DFT-HSE06 gives RbCuUS₄ (No. 2) a calculated band-gap energy of 1.44 eV.
DFT-r2SCAN predicts that calcium metatantalate (No. 136) has a calculated band-gap energy of 3.14 eV. Measurements on CaTa2O6 (phase not stated) find a band gap of 4.0 eV.
DFT-HSE06 gives SrCaGe4 (F-43m) a calculated band-gap energy of 0.27 eV.
DFT-HSE06 predicts that ordered K₀.₈₇₅Li₀.₁₂₅Si (No. 205) has a calculated band-gap energy of 2.30 eV.
r2SCAN+rVV10 predicts that C2H8ONI (P-1) has a calculated band-gap energy of 4.64 eV.
DFT-HSE06 predicts that Yb2Sn (P63/mmc) has a calculated band-gap energy of 0.00 eV.
DFT-HSE06 predicts that Rb2Mn(SeO4)2·6H2O (P21/c) has a calculated band-gap energy of 4.20 eV.
DFT-r2SCAN gives Fe₃CoAs₄ (No. 6) a calculated band-gap energy of 0.00 eV.